{"compound": "orthorhombic Cd1 Se1 Te3 Zn3", "space_group": "Pmm2", "system": "on the lattice of MgZn3SeTe3", "method": "DFT (r2SCAN)", "average distance from each atom to its closest neighbor [Å]": 2.566, "Cd-site bond length averaged over the 4 nearest neighbours [Å]": 2.724}
{"compound": "MgSn4Se5", "space_group": "R-3m", "system": "+1% biaxial strain in the (0001) plane, other dimensions held", "method": "DFT (r2SCAN)", "minimum optical phonon frequency ω_min at the Γ point (imaginary modes negative) [1/cm]": -34.07}
{"compound": "FePd3", "space_group": "R-3m", "method": "PBEsol+SOC", "net spin moment [μ_B/atom]": 1.05, "measured": "FePd3 (Cu3Au type, Pm-3m): saturation moment per atom = 1 μB (approximate value)"}
{"compound": "trigonal Br1 Cl2 Cs3", "space_group": "P-3m1", "method": "DFT-PBEsol", "remark": "without LO-TO splitting", "ω_max(Γ) [1/cm]": 136}